* isolated Ru adatom on W(110) with 25% Au in the top layer: r²SCAN+rVV10 (remark: the added element's arrangement is assumed) adatom–W bond length (shortest) at the lowest-barrier diffusion transition state 2.30 Å, z_TS − z_top(clean) for the lowest-barrier hop 1.15 Å, QTAIM (Bader) charge at the saddle point of the lowest-barrier hop -0.36 e, abs(m_s) of the adatom from Hirshfeld partitioning, saddle point of the lowest-barrier hop 0.72 μ_B